bare (10-10) face of AlN, O atom (bonded to Mo) of intact adsorbed MoO2Cl2, areal coverage of 1.08 per square nanometer by PBEsol ΔSCF on r2SCAN+rVV10 geometries (remark: not checked against measurements; partly dissociated, with a bond stretched by over 18%; at best metastable, as a reacted form is lower; less sure, as electrons probably drifted into a level that the hole pulls down) → O 1s binding energy shift relative to O bonded to Mo in gas-phase MoO2Cl2 -2.17 eV
Na + Si system (two neutral atoms in free space), head-on approach along the lowest potential curve found, at the stated c.m. energy by scalar-relativistic ωB97M-V (remark: not checked against measurements) → minimum internuclear distance at a collision energy of 1000 eV 0.3535 angstrom, minimum internuclear distance at a collision energy of 3000 eV 0.2173 angstrom
baddeleyite (zirconia), niobium substitutional on zirconium (NbZr), charge +1, atom: Zr with 7 O at 2.05 to 2.24 Å, 3.9 Å from the defect by PBEsol ΔSCF on r2SCAN geometries (remark: such values missed their lab check, which had only other elements) → Zr 3d core-electron binding energy shift (ΔCEBE) relative to the pristine lattice 0.25 eV
Al in place of one Cu atom 2.5 Å below the Cu(110) surface by rev-vdW-DF2 → signed vertical distance of Al above the clean slab's top atoms -2.46 angstrom, distance of Al from the ideal lattice position 0.01 angstrom, shortest Al–Cu distance 2.48 angstrom, Bader effective charge of Al 1.57 e, greatest distance moved by a host atom 0.03 angstrom
the gas-phase reaction BMe2 → BMe + Me by a collision-limit estimate on CCSD(T)//PBE0-D3(BJ) (remark: not checked against measurements) → log10 of the upper limit to the high-pressure-limit rate constant (s⁻¹) at 200 °C -16.1, log10 of the upper limit to the high-pressure-limit rate constant (s⁻¹) at 300 °C -10.3, log10 of the upper limit to the high-pressure-limit rate constant (s⁻¹) at 400 °C -6.3
the aqueous cleavage of the Si-Ge bond of Si(OH)3-GeH3 (a cluster model of SiGe) by HF2⁻, 3 further explicit waters, etchant at 1 mol/L, associative path by PBE0-D3(BJ)/SMD//B3LYP-D4 (remark: this method missed its lab check) → reactant-complex free energy at 25 °C, referenced to the free reactants 8.3 kJ/mol, G(TS1) − G(separated reactants) for Si–F bond formation with H transfer at 25 °C 47.5 kJ/mol, free energy of intermediate 1 (adduct) at 25 °C with respect to the separated reactants 34.3 kJ/mol, G(TS2) − G(separated reactants) for Si–Ge bond breaking with H transfer at 25 °C 44.3 kJ/mol, relative free energy of the bond-cleaved second intermediate bearing a new group on its center (25 °C, sum of isolated reactants set to zero) 17.7 kJ/mol, relative Gibbs energy of the post-reaction complex (25 °C, separated reactants as zero) -84.0 kJ/mol
the gas-phase reaction InH2(vinyl) → InH2 + vinyl by a collision-limit estimate on ωB97M-V//PBE0-D3(BJ) (remark: not checked against measurements) → log10 of the upper limit to the high-pressure-limit rate constant (s⁻¹) at 200 °C -15.6, log10 of the upper limit to the high-pressure-limit rate constant (s⁻¹) at 300 °C -9.8, log10 of the upper limit to the high-pressure-limit rate constant (s⁻¹) at 400 °C -5.7
HfO2 (polar orthorhombic, Pca2_1) co-doped with Y on 12.5% and Ge on 6.25% of cation sites, with charge-compensating vacancies on 3.12% of the O sublattice, mechanically free, single SQS configuration Hf26Y4Ge2O62, uniform polarization flip, spacer layers turn polar and polar layers turn into spacers by HSE06 on r2SCAN+rVV10 geometries (remark: not checked against measurements) → ferroelectric switching energy barrier 35.1 meV per formula unit
Si–H bond scission in adsorbed SiH on Rh(211) with a Si precoverage of 20.6 × 10^14 cm⁻², simulation cell of 1.07 nm² in the surface plane by harmonic transition-state theory on RPBE//rev-vdW-DF2 (remark: the surface itself rearranges; the layer rearranges into a lower form than its reference; an adsorbed state may be short-lived; the layer has a lower arrangement that the search missed; the barrier may be too high, as the path starts above the reactants' lowest state; counts from the reactant's rearranged layer; the top may be too high, as its layer is in a higher form than the reactant's; a lower path, on which other bonds change too, may exist) → base-10 logarithm of the per-site reverse rate constant in s⁻¹ at 300 °C and unit coverages 3.2
amorphous multicomponent oxide with In, Ga and Zn cations in a mole ratio of 1:4:1, Ga atom (bonded to 4 O at 1.82 to 1.90 Å) (the 2nd highest in coupling of 3 such), quenched, defect-free, sample ID 1 by HSE06 on r2SCAN geometries (remark: such values missed their lab check; a learned potential made the glass) → nuclear quadrupole coupling constant C_Q of ⁷¹Ga -13.1 MHz
amorphous multicomponent oxide with In, Ga and Zn cations in a mole ratio of 1:1:2, O atom (of those within 4 Å) whose 1s level changes most at an O vacancy (charge 0) by r2SCAN (remark: such values missed their lab check; a learned potential made the glass; some sites may ionize in a larger cell; some sites aren't minima in HSE06; some sites include a lasting rearrangement of the glass) → ¹⁷O NMR quadrupolar coupling magnitude abs(C_Q), averaged over 21 sites 2.87 MHz, unsigned ¹⁷O QCC (C_Q), min. over 21 sites 0.90 MHz, ¹⁷O C_Q magnitude (max of 21 sites) 5.65 MHz, standard deviation (1σ) of the magnitude of the ¹⁷O quadrupolar coupling constant C_Q over 21 sites 1.20 MHz, size of the quadrupole coupling C_Q of ¹⁷O (mean over the 4 sites where it's bonded to 1 In, 1 Ga and 2 Zn) 2.82 MHz, mean magnitude of the ¹⁷O quadrupolar coupling constant C_Q over the 3 sites coordinated by 1 In and 3 Zn 1.34 MHz
Li2AgSn (Fm-3m), r2SCAN structure by r2SCAN+SOC + Boltzmann transport with a constant relaxation time (remark: the same calculation in r2SCAN missed its lab check on Hall coefficients for a constant mean free path; the lattice has imaginary phonons at 295 K in one or more functionals) → ordinary low-field Hall coefficient RH at 295 K (negative for electrons) 0.326 ×10⁻¹⁰ m³/C
P-doped amorphous SiO2 (PSG) with eight Si atoms for every P atom (simulation cell Si32P4O74), one Ar atom, closest guest–host pair Ar···O at 2.70 Å, in one cell's bottleneck, bounded by a ring of 9 Si, 1 P and 10 O and centred 2.23 Å from the nearest atom of the glass without the guest by r2SCAN+rVV10 (remark: not checked against measurements; the glass is a bond-switching model) → activation energy of permeability (peak of the lowest-barrier path across the glass, gas-phase reference) 1.03 eV, energy barrier for diffusion along the easiest path through the glass (highest point minus lowest-energy site) 1.14 eV, permeation-barrier zero-point correction ΔE_ZPE 0.02 eV
zinc telluride (ZnTe), carbon substitutional on zinc (CZn), atoms exchanged with reservoirs of the pure elements by r2SCAN+rVV10 with HSE06 band edges (remark: not checked against measurements) → defect formation energy E^f for a mid-gap Fermi level 5.83 eV, most stable charge state with the Fermi level at midgap 0.00 e
gas-phase reaction WF6 + Si(NH2)(OSiH3)3 → W(NHSi(OSiH3)3)F5 + HF, second reactant: a molecular model of an amino group on oxide; surface modeled: silicon oxynitride by transition-state theory with Eckart tunneling on ωB97M-V//ωB97X-D3(BJ) (remark: not checked against measurements) → decadic logarithm of the reaction rate constant in cm³ per molecule per second at 100 °C in the high-pressure limit -29.0, decadic logarithm of the reaction rate constant in cm³ per molecule per second at 200 °C in the high-pressure limit -26.3, decadic logarithm of the reaction rate constant in cm³ per molecule per second at 300 °C in the high-pressure limit -24.6, decadic logarithm of the reaction rate constant in cm³ per molecule per second at 400 °C in the high-pressure limit -23.4
polar orthorhombic (Pca21) HfO2, (001) film at +2% biaxial strain by HSE06 on r2SCAN+rVV10 geometries (remark: not checked against measurements) → calculated bandgap energy 6.14 eV